Simulation summary

crystal; theory; remark; H_TS − H_reactants at 298 K, single step [kJ/mol]
gas-phase reaction SiMe3(iBu) → SiHMe3 + Me2C=CH2; CCSD(T)//PBE0-D3(BJ); not checked against measurements; 340.9